Calculated properties

GeSb4S7 [P-3m1], (10-14) surface / r2SCAN+rVV10 / E_surf: 0.29 J/m²
Na2Mg3I8 [R-3m, #166] / r2SCAN+rVV10 / modulus of rigidity (G): 7 GPa / E: 19 GPa
Co3Al2Si [P-3m1, #164] / r2SCAN meta-GGA / ΔHf: -0.52 eV/atom
Sn2Sb2Se5 [P-3m1, #164] / r2SCAN+rVV10 / cell volume per atom: 27.1 Å3/atom